{"formula": "galena (PbS)", "sg": "No. 225", "xc": "GW (G₀W₀@PBE)", "computed direct band gap [eV]": 0.766, "lab value": "smallest direct gap 0.41 eV (rocksalt, 300 K, direct)"}